Calculated properties

low-density amorphous structure of InGaZnO4 at 4.75 grams per cubic centimetre, O atom (neighbours Ga at 1.92 Å (which has 5 O), In at 2.08 Å (4 O), In at 2.10 Å (4 O); 2.61 Å from the defect) at interstitial H (charge -1; as H on metal; nearest metals Zn at 1.6 Å, In at 2.1 Å, Zn at 2.1 Å, Ga at 3.0 Å and In at 3.2 Å) by HSE06 ΔSCF on r2SCAN geometries (remark: not checked against measurements; a learned potential made the glass; usually not the lowest form at this charge; without the cell's charged background, about 0.2 eV higher per unit of positive charge) → O 1s chemical shift in binding energy, referenced to the average of all O sites in the defect-free film -0.33 eV